optB88-vdW//r2SCAN+rVV10 run on a-SiO₂ slab with 4.1 surface OH per nm², tetrakis(dimethylamido)hafnium adsorbed on a full inhibitor layer of (3-aminopropyl)triethoxysilane (bound by APTES + H* → SiC7H18NO2* + C2H6O; 1.4 per nm²), cell footprint 1.45 nm² (remark: not checked against measurements; one patch of a glass that a learned potential made; the slab has a lower form) finished: molecular E_ads, negative for exothermic adsorption = -0.97 eV